DFT results

Ca<sub>2</sub>InN (Cmcm) was studied in r²SCAN+rVV10, where its spin polarisation of the current, negative for the minority spin equals 0.0 %, its root-mean-square Fermi velocity equals 4.68 10⁵ m/s, its lowest plasma frequency of any direction equals 0.56 eV, its resistivity times mean free path equals 32.8 10⁻¹⁶ Ω m², its resistivity times mean free path, along the best axis equals 16.9 10⁻¹⁶ Ω m² and its resistivity times mean free path, along the worst axis equals 461.0 10⁻¹⁶ Ω m².
Au<sub>2</sub>Se (Pn-3m) was studied in r2SCAN, where its static permittivity equals 6.9.
NaZn<sub>2</sub>Ge<sub>2</sub> (I4/mmm) was studied in PBE, where its energy of formation equals -0.10 eV/atom.
Within r2SCAN, Nb<sub>2</sub>N (P6<sub>3</sub>/mmc) is found to have a density of 8.14 g/cm³, a cohesive energy of 6.62 eV/atom and a states at Fermi level of 0.527 per eV per atom. Experiment gives Nb2N (hexagonal close-packed, P63/mmc) a density of 8.08 g/cm³ (pycnometry).
Within r²SCAN, for the best-conducting or the mean polarisation, Cs2Au (Cmcm) (remark: above a zero of ε1 at 1.26 eV that is too damped to count) is found to have an energy of the lowest plasmon for the best-conducting or the mean polarisation of 4.38 eV.
inverse spinel NiCo<sub>2</sub>O<sub>4</sub> (P4<sub>1</sub>22) was studied in r²SCAN+U, where its density equals 5.90 g/cm³ and its energy above competing phases equals 36 meV/atom. Measurements on NiCo2O4 (spinel, Fd-3m) find a density of 5.99 g/cm³ (powder, theoretical (X-ray) density).
BaSb2O6 (P-31m) was studied in GW (G₀W₀@r²SCAN), where its calculated band gap equals 5.65 eV.
Within HSE06, RbYBeS<sub>3</sub> (Cmcm) is found to have a calculated band gap of 3.54 eV.